Calculated properties

Q: What does PBEsol give for a single Mo adatom on Rh(111) under 3% of biaxial compression (remark: not checked against measurements)?
A: The lowest hopping diffusion barrier is 0.359 eV.

Task: estimate the PBE0-D3(BJ)//ωB97X-D3(BJ) result for the gas-phase ion-pair formation e⁻ + MoO(acac)2 → Mo(acac)2⁺ + O⁻ + e⁻ (acac: acetylacetonato) (remark: not checked against measurements).
Answer: thermochemical threshold at 0 K 10.20 eV

Task: estimate the LC-ωPBE-D3(BJ)/SMD//B3LYP-D4 result for the aqueous cleavage of the Si-O bond of Si(OH)3-OGa(OH)2(H2O) (a cluster model of a silicate of Ga) by water (3 further explicit waters, in pure water, associative path) (remark: this method missed its lab check; includes the metal's uptake of water; the metal may hold too few waters; forms with a further bridge, which can be much lower, were left out).
Answer: ΔG_PC relative to isolated reactants (T = 25 °C) 5.5 kJ mol⁻¹

Q: What does r2SCAN give for C trapped at a vacancy of Si in Ni3Si in Pm-3m (remark: not checked against measurements)?
A: The log10 of the vacancy concentration per host atom required to trap 50% of the C at 100 °C is -13.9, the log10 of the vacancy concentration per host atom required to trap 50% of the C at 400 °C is -8.5 and the log10 of the vacancy concentration per host atom required to trap 50% of the C at 800 °C is -6.1.

Task: estimate the r2SCAN molecular dynamics result for one impact of a neutral 50 eV Ar atom on Cl-passivated 2×1 Si(100) surface with each dimer atom capped by a single Cl (incident at 75° from the normal, on a line that passes 0.97 Å from Cl 1.9 Å above the top and 0.70 Å from Cl 1.9 Å above the top, slab at 0 K, depths below the host's highest atom, negative above it) (remark: one trajectory, not a mean).
Answer: depth coordinate of the projectile at time 0.8 fs -5.29 Å, depth coordinate of the projectile at time 5 fs -5.12 Å, depth coordinate of the projectile at time 9.2 fs -4.96 Å, depth coordinate of the projectile at time 13.4 fs -4.79 Å, depth coordinate of the projectile at time 17.6 fs -4.62 Å and depth coordinate of the projectile at time 21.7 fs -4.46 Å

Q: What does r2SCAN+SOC + Boltzmann transport with a constant mean free path give for TiOsSi (titanium osmium silicide) in Ima2 (r2SCAN structure, axes c < a < b) (remark: the same calculation in r2SCAN missed its lab check; a component's sign depends on the scattering that is assumed; so anisotropic that a polycrystal's value can lie far from the mean)?
A: The normal Hall coefficient at 295 K (low field along a, negative for n-type conduction) is -1.64 ×10⁻¹⁰ m³/C, the initial slope dρ_H/dB of the ordinary Hall resistivity for B ∥ b at 295 K (negative if electron-like) is 4.15 ×10⁻¹⁰ m³/C, the ordinary Hall resistivity per unit field ρ_H/B at 295 K for weak B along c (negative for electron-like conduction) is -9.57 ×10⁻¹⁰ m³/C and the directionally averaged low-field Hall coefficient R_0 at T = 295 K is -2.36 ×10⁻¹⁰ m³/C.

Task: estimate the rev-vdW-DF2//r2SCAN+rVV10 result for the reaction [C6H5N]H* + Mo(NMe2)4 → [C6H5N]Mo(NMe2)3* + HNMe2 (Mo(NMe2)4 = tetrakis(dimethylamido)molybdenum) at a full inhibitor layer of aniline (bound by aniline → C6H6N* + ½ H2; 2.0 per nm²) on W (110), bare (1.48 nm² cell) (remark: not checked against measurements).
Answer: transition-state energy referenced to the reactants at infinite separation 0.33 eV, activation barrier from the adsorbed state 1.15 eV, ΔE, separated reactants → adsorbed products -1.03 eV and reaction energy including product desorption, relative to the separated reactants -1.09 eV

Q: What does PBEsol on HSE06 geometries give for a vacancy of O in HfO2 in Pca21 (charge +1, spin 1/2, on the O site with 3 Hf at a mean 2.10 Å, about C1 symmetry, nucleus: Hf with 6 O at 2.03 to 2.18 Å, 3.9 Å from the atom with the most spin) (remark: hardly checked against measurements for such a metal; the electron may be partly the host's own; the orbital term is left out, and may be large; the isotropic part lacks core polarization)?
A: The isotropic hyperfine coupling constant of ¹⁷⁷Hf is 106 MHz and the dipolar ¹⁷⁷Hf hyperfine coupling constant T (A∥ = a_iso + 2T) is 8.01 MHz.

Task: estimate the optB86b-vdW on r2SCAN geometries result for dissolved Zn in MoSi2 in I4/mmm (rich limits set by the pure elements or spontaneous vacancies, ignoring other compounds) (remark: not checked against measurements; may not be converged with the cell's size; this route is in doubt).
Answer: equilibrium E_a for interstitial diffusion from the ground-state site, Mo-rich 6.63 eV and equilibrium E_a for interstitial diffusion from the ground-state site, Si-rich 5.94 eV

Task: estimate the r2SCAN result for Ir in Fm3̄m (under a constant hydrostatic pressure of 4 GPa, in tension along [100], other stresses relaxed, stress and strain counted from the hydrostatic state) (remark: not checked against measurements; approximate; only a few wavevectors were tested).
Answer: Cauchy stress at the first lattice instability (soft-phonon type) 43.3 GPa and tensile engineering strain at first instability 11.1 %

Task: estimate the r2SCAN+rVV10 result for one NO molecule in densified SiO₂ glass (at one cell's lowest site, centred 2.51 Å from the nearest atom of the undisturbed glass, closest contact N to O 2.57 Å) (remark: not checked against measurements; the glass is a bond-switching model; the search can miss sites where the gas takes an electron or reacts).
Answer: incorporation energy relative to the isolated gas species (negative if bound) 0.02 eV and change in zero-point energy on dissolution 0.05 eV

Q: What does optB88-vdW//PBE0-D3(BJ) give for the gas-phase reaction AlH2(Me-amd) → AlH2(CH3) + CH3NCNCH3 (Me-amd: N,N'-dimethylacetamidinate) (remark: not checked against measurements)?
A: The heat of reaction, ΔH, at 298 K is 253.8 kJ mol⁻¹.

Task: estimate the ωB97M-V/SMD//B3LYP-D4 result for the aqueous cleavage of the Si-O bond of SiF3-OSiH3 (a cluster model of SiO2) by water (helped by HF) (3 further explicit waters, etchant at 1 mol/L, an alternative to the lowest path found, associative path) (remark: this method missed its lab check).
Answer: Gibbs free energy barrier at 25 °C (largest rise from the reactants or any preceding minimum) 54.5 kJ mol⁻¹

Q: What does RPBE//rev-vdW-DF2 give for the reaction HMe-amd* → Me-amd* + H* on Al/Ir-terminated IrAl(110) (HMe-amd: N,N'-dimethylacetamidine, Me-amd: N,N'-dimethylacetamidinate) (remark: not checked against measurements)?
A: The surface reaction energy ΔE, each adsorbate in its own cell is -0.70 eV.

Q: What does r2SCAN+rVV10 give for tricarbonyl(trimethylenemethane)ruthenium adsorbed on a full inhibitor layer of acetic acid (bound by AcOH + OH* → C2H3O2* + H2O; 4.5 per nm²), less one molecule per cell, on hydroxylated m-ZrO₂(1̄11) with 4.5 × 10¹⁴ bridging OH/cm² (1.33 nm² cell) (remark: not checked against measurements)?
A: The adsorption energy for molecular (undissociated) adsorption, negative if favourable is -0.91 eV.

Q: What does r2SCAN + Boltzmann transport with a constant relaxation time give for intermetallic Lu₅Ir₃ in P6₃/mcm (r2SCAN structure) (remark: this method missed its lab check on Hall coefficients for a constant mean free path; the mean Hall coefficient's sign depends on the scattering that is assumed; may not be converged)?
A: The normal Hall coefficient at 295 K (low field along a, negative for n-type conduction) is 1.04 ×10⁻¹⁰ m³/C, the ordinary Hall resistivity per unit field ρ_H/B at 295 K for weak B along c (negative for electron-like conduction) is 1.20 ×10⁻¹⁰ m³/C and the directionally averaged low-field Hall coefficient R_0 at T = 295 K is 1.09 ×10⁻¹⁰ m³/C.

Task: estimate the HISS result for iridium in an interstitial position (Irᵢ) in wurtzite GaN (net spin 0 μB at charge +3 and 1 μB at charge +2, in a metastable form at charge +2) (remark: one charge is never the lowest (negative U)).
Answer: total mass-weighted distortion ΔQ (+3/+2) 2.95 amu^½ Å and maximum atomic displacement between charge states +3 and +2 0.24 Å

Task: estimate the transition-state theory on optB88-vdW//r2SCAN+rVV10 (no better than guessing on published processes) result for the initial uptake of (cyclopentadienyl)tris(dimethylamido)hafnium after the inhibitor 1-hexyne (100 Pa; a layer with a one-molecule gap in each cell wherever it stays) on bare W(110) surface relative to amorphous SiO₂ with 4.1 OH nm⁻² (precursor at 10 Pa) (remark: r2SCAN+rVV10 missed its lab check on sticking probabilities; first steps on ideal surfaces, not a film's selectivity; one patch of a glass that a learned potential made; the slab has a lower form; this approach missed its lab check on selectivity; uptake on W(110) is rough).
Answer: log10 of the ratio of the uptake rate on W(110) to that on SiO₂ at 150 °C -31.7, log10 of the ratio of the uptake rate on W(110) to that on SiO₂ at 250 °C -27.7 and log10 of the ratio of the uptake rate on W(110) to that on SiO₂ at 350 °C -25.0

Q: What does LAK ΔSCF on r2SCAN geometries give for an O atom (neighbours Zn at 1.87 Å (which has 3 O), Zn at 2.06 Å (5 O), In at 2.09 Å (5 O), Zn at 2.13 Å (5 O); 2.45 Å from the defect) at an O vacancy (charge +2; the missing O was bonded to 1 In and 3 Zn; nearest metals Zn at 2.0 Å, Zn at 2.3 Å, In at 2.6 Å, Zn at 2.7 Å and Zn at 3.3 Å) in amorphous indium zinc oxide with an atomic In:Zn ratio of 1:3 (remark: not checked against measurements; a learned potential made the glass; without the cell's charged background, about 0.2 eV higher per unit of positive charge)?
A: The E_B(O 1s) − ⟨E_B(O 1s, defect-free film)⟩ is 0.16 eV.

Q: What does CCSD(T)//ωB97X-D3(BJ) give for the ionizing collision of an electron with a free Mo(O)HCl molecule producing MoHCl + O⁺ + 2e (remark: not checked against measurements; some of this molecule's thresholds have a large triples correction)?
A: The thermochemical threshold at 0 K is 20.31 eV.

Q: What does rev-vdW-DF2 give for HCOO on Ni(111) (0.85 nm² cell)?
A: The Φ at 1.2 adsorbates per nm² is 5.04 eV, the mean Bader charge per adsorbate at 1.2 per nm² is -0.59 e, the Φ at 2.4 adsorbates per nm² is 4.80 eV, the mean Bader charge per adsorbate at 2.4 per nm² is -0.60 e, the Φ at 3.5 adsorbates per nm² is 4.59 eV and the mean Bader charge per adsorbate at 3.5 per nm² is -0.59 e.

Q: What does r2SCAN give for a hydrogen–oxygen defect pair (Hᵢ–Oᵢ) in α-Al₂O₃ (charge -1, C1 symmetry, local vibrational mode: the 5th highest of 5) (remark: its lab check passed, but had no case like this; may lie within the host's longitudinal optical band)?
A: The Δω_harm (¹⁶O → ¹⁸O at the defect O) is -7.0 cm-1.

Q: What does r2SCAN with HSE06 band edges give for Fe on Ga's site in α-Ga2O3 in R-3c (remark: less sure for a partly filled d or f shell; a charge may not be stable; the host's gap may be too narrow; this method missed its lab check)?
A: The (+1/+2) level relative to the valence band maximum is 1.49 eV, the (+1/+2) level's depth below the conduction band minimum is 3.15 eV, the (0/+1) level relative to the valence band maximum is 1.60 eV and the (0/+1) level's depth below the conduction band minimum is 3.04 eV.

Task: estimate the a collision-limit estimate on PBE0-D3(BJ) result for the gas-phase reaction TaF5(OMe2) → TaF5 + Me2O (remark: not checked against measurements).
Answer: log10 of the upper-bound first-order rate constant (s⁻¹) in the high-pressure limit at 200 °C 7.3, log10 of the upper-bound first-order rate constant (s⁻¹) in the high-pressure limit at 300 °C 9.1 and log10 of the upper-bound first-order rate constant (s⁻¹) in the high-pressure limit at 400 °C 10.3